{"formula": "Cs₃CeDy₃Se₈", "sg": "R3̄m", "xc": "r2SCAN+rVV10", "nearest-neighbour bond length d(Ce–Se) [Å]": 2.87, "nearest-neighbour bond length d(Dy–Se) [Å]": 2.87, "nearest-neighbour bond length d(Cs–Se) [Å]": 3.58}
{"formula": "Mg₂RuIr₅B₂", "sg": "P4/mbm", "xc": "DFT (r2SCAN)", "nearest-neighbour bond length d(Ir–B) [Å]": 2.14, "nearest-neighbour bond length d(Ru–Ir) [Å]": 2.65, "nearest-neighbour bond length d(Mg–B) [Å]": 2.70}
{"formula": "Y₂Ni₂Pt₅Ga", "sg": "P4/mbm", "xc": "DFT (r2SCAN)", "nearest-neighbour bond length d(Ni–Pt) [Å]": 2.52, "nearest-neighbour bond length d(Y–Ni) [Å]": 2.62, "nearest-neighbour bond length d(Pt–Ga) [Å]": 2.77}
{"formula": "Pa₃Ru₂RhGa₃", "sg": "P6̄2m", "xc": "DFT (r2SCAN)", "nearest-neighbour bond length d(Rh–Ga) [Å]": 2.59, "nearest-neighbour bond length d(Ru–Ga) [Å]": 2.73, "nearest-neighbour bond length d(Pa–Ru) [Å]": 2.88}
{"formula": "BaMgPdSn₂", "sg": "P4/nmm", "xc": "DFT (r2SCAN)", "nearest-neighbour bond length d(Pd–Sn) [Å]": 2.73, "nearest-neighbour bond length d(Mg–Sn) [Å]": 2.97, "nearest-neighbour bond length d(Ba–Sn) [Å]": 3.62}
{"formula": "L12 Co₃Al", "xc": "DFT (r2SCAN)", "nearest-neighbour bond length d(Co–Al) [Å]": 2.54, "Co–Co nearest-neighbor distance [Å]": 2.54}
{"formula": "Ba₂RhPd₃Ge₄", "sg": "P4̄m2", "xc": "DFT (r2SCAN)", "nearest-neighbour bond length d(Pd–Ge) [Å]": 2.52, "nearest-neighbour bond length d(Rh–Ge) [Å]": 2.52, "nearest-neighbour bond length d(Ba–Pd) [Å]": 3.40}
{"formula": "CuInNpSe₃", "sg": "Cmcm", "xc": "r2SCAN+rVV10", "nearest-neighbour bond length d(Cu–Se) [Å]": 2.42, "nearest-neighbour bond length d(Np–Se) [Å]": 2.82, "nearest-neighbour bond length d(In–Se) [Å]": 3.27}
{"formula": "Ba₈Mn₃N₈", "sg": "C2/m", "xc": "DFT (r2SCAN)", "nearest-neighbour bond length d(Mn–N) [Å]": 1.69, "nearest-neighbour bond length d(Ba–N) [Å]": 2.65}
{"formula": "BaScB₁₂", "sg": "Fm3̄m", "xc": "DFT (r2SCAN)", "B–B nearest-neighbor distance [Å]": 1.68, "nearest-neighbour bond length d(Ba–B) [Å]": 3.06, "nearest-neighbour bond length d(Sc–B) [Å]": 3.06}
{"formula": "Sc₁₁In₉Ga₄", "sg": "Cmmm", "xc": "DFT (r2SCAN)", "nearest-neighbour bond length d(Sc–Ga) [Å]": 2.81, "nearest-neighbour bond length d(In–Ga) [Å]": 2.89, "nearest-neighbour bond length d(Sc–In) [Å]": 3.04}
{"formula": "Ag₂CuMgCl₆", "sg": "P1", "xc": "DFT (r2SCAN)", "nearest-neighbour bond length d(Cu–Cl) [Å]": 2.31, "nearest-neighbour bond length d(Mg–Cl) [Å]": 2.42, "nearest-neighbour bond length d(Ag–Cl) [Å]": 2.55}